Calculated properties

When [Rh(H2O)6]³⁺(aq) + C2H3O2⁻(aq) ⇌ [Rh(C2H3O2)(H2O)5]²⁺(aq) + H2O (ligand, in any protonation state: acetate) is calculated with r2SCAN-D4/SMD//B3LYP-D4 with 12 explicit outer waters (remark: the same calculation in ωB97M-V/SMD missed its lab check; the method's mean absolute error on like measurements is 2.9 log units), the log10 of the binding constant at 25 °C is 5.9.
We ran PBE0-D3(BJ)/SMD//B3LYP-D4 with no outer waters on the solution-phase equilibrium CH2N5⁻ + [Au(CH3N5)(OH)(H2O)2]²⁺ ⇌ [Au(CH3N5)2(OH)2]⁺ + H2O (solvent: water) (ligand, in any protonation state: 5-aminotetrazolate) (remark: the same calculation in ωB97M-V/SMD missed its lab check; the method's mean absolute error on like measurements is 10.0 log units) and found that its log10 of the binding constant at 25 °C is 26.4.
We ran PBE0-D3(BJ)/SMD//B3LYP-D4 with no outer waters on [Au(NO3)(H2O)](aq) + NO3⁻(aq) ⇌ [Au(NO3)2]⁻(aq) + H2O (ligand, in any protonation state: nitrate) (remark: the same calculation in ωB97M-V/SMD missed its lab check; the method's mean absolute error on like measurements is 10.0 log units) and found that its log10 of the binding constant at 25 °C is 1.4.
We ran PBE0-D3(BJ)/SMD//B3LYP-D4 with 12 explicit outer waters on the reaction [Ti(H2O)6]³⁺ + C3H2O4²⁻ ⇌ [Ti(C3H2O4)(H2O)4]⁺ + 2 H2O in aqueous solution (ligand, in any protonation state: malonate) (remark: the same calculation in ωB97M-V/SMD missed its lab check; the method's mean absolute error on like measurements is 3.3 log units) and found that its log10 of the binding constant at 25 °C is 11.1.
We ran PBE0-D3(BJ)/SMD//B3LYP-D4 with no outer waters on the aqueous equilibrium [Mn(NO3)(H2O)5]⁺ + NO3⁻ ⇌ [Mn(NO3)2(H2O)4] + H2O (ligand, in any protonation state: nitrate) (remark: the same calculation in ωB97M-V/SMD missed its lab check; the method's mean absolute error on like measurements is 10.0 log units) and found that its log10 of the binding constant at 25 °C is 0.2.
We ran ωB97M-V/SMD//B3LYP-D4 with no outer waters on the aqueous-phase ligand exchange [VO(H2O)5]²⁺ + C6H5O7³⁻ → [VO(C6H5O7)(H2O)2]⁻ + 3 H2O (ligand, in any protonation state: citrate) (remark: this method missed its lab check; the method's mean absolute error on like measurements is 9.3 log units) and found that its log10 of the binding constant at 25 °C is 30.2 and its standard Gibbs energy of reaction at 25 °C is -172.3 kJ/mol.
We ran ωB97M-V/SMD//B3LYP-D4 with 12 explicit outer waters on the aqueous equilibrium [Cr(H2PO4)(H2O)5]²⁺ + H2PO4⁻ ⇌ [Cr(H2PO4)2(H2O)4]⁺ + H2O (ligand, in any protonation state: phosphate) (remark: this method missed its lab check; the method's mean absolute error on like measurements is 2.5 log units) and found that its log10 of the binding constant at 25 °C is 2.1 and its standard Gibbs energy of reaction at 25 °C is -12.3 kJ/mol.
When the binding of C6H6NO6³⁻ to [Ce(H2O)8]³⁺ in water to give [Ce(C6H6NO6)(H2O)5] and 3 H2O (ligand, in any protonation state: nitrilotriacetate) is calculated with ωB97M-V/C-PCM//B3LYP-D4 with no outer waters (remark: the same calculation in ωB97M-V/SMD missed its lab check), the log10 of the binding constant at 25 °C is 47.0.
When the aqueous equilibrium [Pd(C2O4)(H2O)2] + C2O4²⁻ ⇌ [Pd(C2O4)2]²⁻ + 2 H2O (ligand, in any protonation state: oxalate) is calculated with ωB97M-V/SMD//B3LYP-D4 with no outer waters (remark: this method missed its lab check; the method's mean absolute error on like measurements is 9.3 log units), the log10 of the binding constant at 25 °C is 16.0 and the standard Gibbs energy of reaction at 25 °C is -91.1 kJ/mol.
We ran PBE0-D3(BJ)/SMD//B3LYP-D4 with 12 explicit outer waters on [Co(C6H5N3)(H2O)5]²⁺ + C6H5N3 ⇌ [Co(C6H5N3)2(H2O)4]²⁺ + H2O in water (ligand, in any protonation state: benzotriazole) (remark: the same calculation in ωB97M-V/SMD missed its lab check; the method's mean absolute error on like measurements is 3.3 log units) and found that its log10 of the binding constant at 25 °C is 2.8.
We ran ωB97M-V/SMD//B3LYP-D4 with no outer waters on the aqueous equilibrium [Ba(H2O)9]²⁺ + C6H5O7³⁻ ⇌ [Ba(C6H5O7)(H2O)5]⁻ + 4 H2O (ligand, in any protonation state: citrate) (remark: this method missed its lab check; the method's mean absolute error on like measurements is 9.3 log units) and found that its log10 of the binding constant at 25 °C is 12.3.
We ran DLPNO-CCSD(T)/CBS//B3LYP-D4 plus ωB97M-V/SMD solvation with no outer waters on the aqueous equilibrium [Pt(NO3)(H2O)3]⁺ + NO3⁻ ⇌ [Pt(NO3)2(H2O)2] + H2O (ligand, in any protonation state: nitrate) (remark: the same calculation in ωB97M-V/SMD missed its lab check; the method's mean absolute error on like measurements is 9.5 log units) and found that its log10 of the binding constant at 25 °C is 3.8.
When ligand exchange in water ([Pd(NO3)(H2O)3]⁺ + NO3⁻ ⇄ [Pd(NO3)2(H2O)2] + H2O) (ligand, in any protonation state: nitrate) is calculated with r2SCAN-D4/SMD//B3LYP-D4 with 12 explicit outer waters (remark: the same calculation in ωB97M-V/SMD missed its lab check; the method's mean absolute error on like measurements is 2.9 log units), the log10 of the binding constant at 25 °C is 3.4.
We ran LC-ωPBE-D3(BJ)/SMD//B3LYP-D4 with no outer waters on the aqueous equilibrium [Au(H2O)2]⁺ + Br⁻ ⇌ [AuBr(H2O)] + H2O (remark: the same calculation in ωB97M-V/SMD missed its lab check; the method's mean absolute error on like measurements is 10.4 log units) and found that its log10 of the binding constant at 25 °C is 18.8.
When the formation of [Al(C6H15NO3)(H2O)5]³⁺ from [Al(H2O)6]³⁺ and C6H15NO3 in water with loss of H2O (ligand, in any protonation state: triethanolamine) is calculated with ωB97M-V/SMD//B3LYP-D4 with 12 explicit outer waters (remark: this method missed its lab check; the method's mean absolute error on like measurements is 2.5 log units), the log10 of the binding constant at 25 °C is 7.4 and the standard Gibbs energy of reaction at 25 °C is -42.4 kJ/mol.
We ran ωB97M-V/SMD//B3LYP-D4 with 12 explicit outer waters on [Ce(H2O)8]³⁺(aq) + C7H5O2⁻(aq) ⇌ [Ce(C7H5O2)(H2O)7]²⁺(aq) + H2O (ligand, in any protonation state: benzoate) (remark: this method missed its lab check; the method's mean absolute error on like measurements is 2.5 log units) and found that its log10 of the binding constant at 25 °C is 5.8 and its standard Gibbs energy of reaction at 25 °C is -33.0 kJ/mol.
When the binding of F⁻ to [CeF2(H2O)6]²⁺ in aqueous solution to form [CeF3(H2O)5]⁺ and H2O is calculated with PBE0-D3(BJ)/SMD//B3LYP-D4 with 12 explicit outer waters (remark: the same calculation in ωB97M-V/SMD missed its lab check; the method's mean absolute error on like measurements is 3.3 log units), the log10 of the binding constant at 25 °C is 5.6.
When the equilibrium [La(SO4)(H2O)8]⁺ + SO4²⁻ ⇌ [La(SO4)2(H2O)7]⁻ + H2O in aqueous solution (ligand, in any protonation state: sulfate) is calculated with PBE0-D3(BJ)/SMD//B3LYP-D4 with no outer waters (remark: the same calculation in ωB97M-V/SMD missed its lab check; the method's mean absolute error on like measurements is 10.0 log units), the log10 of the binding constant at 25 °C is 7.5.
When the reaction [Co(H2O)6]²⁺ + C6H8N3O2⁻ ⇌ [Co(C6H8N3O2)(H2O)3]⁺ + 3 H2O in aqueous solution (ligand, in any protonation state: L-histidinate) is calculated with LC-ωPBE-D3(BJ)/SMD//B3LYP-D4 with no outer waters (remark: the same calculation in ωB97M-V/SMD missed its lab check; the method's mean absolute error on like measurements is 10.4 log units), the log10 of the binding constant at 25 °C is 22.6.
When the reaction [Co(H2O)6]²⁺ + C9H6NO⁻ ⇌ [Co(C9H6NO)(H2O)4]⁺ + 2 H2O in aqueous solution (ligand, in any protonation state: 8-hydroxyquinolinate) is calculated with r2SCAN-D4/SMD//B3LYP-D4 with no outer waters (remark: the same calculation in ωB97M-V/SMD missed its lab check; the method's mean absolute error on like measurements is 10.1 log units), the log10 of the binding constant at 25 °C is 17.5.
We ran r2SCAN-D4/SMD//B3LYP-D4 with 12 explicit outer waters on the aqueous equilibrium [Ba(H2O)9]²⁺ + NO3⁻ ⇌ [Ba(NO3)(H2O)8]⁺ + H2O (ligand, in any protonation state: nitrate) (remark: the same calculation in ωB97M-V/SMD missed its lab check; the method's mean absolute error on like measurements is 2.9 log units) and found that its log10 of the binding constant at 25 °C is 3.9.
We ran LC-ωPBE-D3(BJ)/SMD//B3LYP-D4 with no outer waters on the complexation of [Ru(H2O)6]²⁺ by C10H12N2O8⁴⁻ in aqueous solution, forming [Ru(C10H12N2O8)(H2O)]²⁻ and releasing 5 H2O (ligand, in any protonation state: ethylenediaminetetraacetate) (remark: the same calculation in ωB97M-V/SMD missed its lab check; the method's mean absolute error on like measurements is 10.4 log units) and found that its log10 of the binding constant at 25 °C is 56.6.
We ran r2SCAN-D4/SMD//B3LYP-D4 with no outer waters on the aqueous equilibrium [Ag(C2O4)(H2O)2]⁻ + C2O4²⁻ ⇌ [Ag(C2O4)2]³⁻ + 2 H2O (ligand, in any protonation state: oxalate) (remark: the same calculation in ωB97M-V/SMD missed its lab check; the method's mean absolute error on like measurements is 10.1 log units) and found that its log10 of the binding constant at 25 °C is 4.8.
When the aqueous equilibrium [Ru(C3H2O4)2(H2O)2]⁻ + C3H2O4²⁻ ⇌ [Ru(C3H2O4)3]³⁻ + 2 H2O (ligand, in any protonation state: malonate) is calculated with PBE0-D3(BJ)/SMD//B3LYP-D4 with 12 explicit outer waters (remark: the same calculation in ωB97M-V/SMD missed its lab check; the method's mean absolute error on like measurements is 3.3 log units), the log10 of the binding constant at 25 °C is 1.3.